{"formula": "CaCoNiSi2", "sg": "I-4m2", "case": "(001) surface, ending in Si over CoNi", "xc": "DFT-r2SCAN", "work function [eV]": 4.69}
{"formula": "(110) Sn3Ca surface", "sg": "Pm-3m, No. 221", "case": "top layer a half-occupied layer of Sn, then CaSn", "xc": "DFT-r2SCAN", "surface energy [J/m2]": 0.55}